1. cubic perovskite barium metastannate: DD-RSH-CAM with spin-orbit coupling computed excess of the least direct gap over the band gap by DD-RSH-CAM 0.33 eV
2. Cu2InGaO4 (P-3m1), (11-20) surface: r2SCAN meta-GGA (remark: on (11−20), N next to In, H to O) barrier to splitting adsorbed NH3 in r2SCAN 0.41 eV, transition-state energy for splitting NH3 in r2SCAN -0.845 eV
3. In₃NbTi₄ (#139): r2SCAN meta-GGA formation energy -0.23 eV per atom
4. CSnTi₃ (#63), (010) facet: r2SCAN meta-GGA work function 4.71 eV
5. AlHfPt (#189), (112̄1) facet: RPBE adsorption energy of CO by RPBE -1.518 eV
6. Ni₄PdPt₃ (#123): r2SCAN meta-GGA shear modulus 93 GPa, Young's modulus 246 GPa
7. Ba2Pt3 (R-3m): r2SCAN meta-GGA shear modulus 24 GPa, Young's modulus 63 GPa
8. CoNiV₆ (#200), (100) facet: the study of a molecule's splitting in DFT (r²SCAN, on a path from the gas that only a learned potential relaxed) (remark: on the V2Ni side of (100)) barrier to splitting gaseous H2S in r2SCAN 0.00 eV
9. AgBiO₂ (#11), scheme: MBD-FI, parts: layers: HSE06+TS (on r²SCAN+D4's structures) exfoliation energy in HSE06+TS 28.4 meV/Å²
10. ordered Cd₀.₇₅Zn₀.₂₅O (#31): r2SCAN meta-GGA volume 15.0 Å³ per atom
11. Al₃Fe₇ (#166), (0001) facet, slab: large: RPBE adsorption energy of COOH by RPBE -1.05 eV, adsorption energy of HCOO by RPBE -2.06 eV, adsorption energy of COOH less that of HCOO by RPBE 1.009 eV
12. LaCdO (P4/nmm), neutral O vacancy: r2SCAN meta-GGA change of the net moment by a vacancy 0.00 μB